Calculated properties

* monoclinic HfZr₆RuN₈ [P2/m]: DFT-PBEsol near-Fermi-level density of states (DOS, window half-width ≈ 0.4 eV) 0.332 states/eV per atom